Simulation summary

Crystal, Symmetry, Functional, Heat of formation [eV atom⁻¹]
WPo3Se8, "R-3m, #166", rev-vdW-DF2, -0.07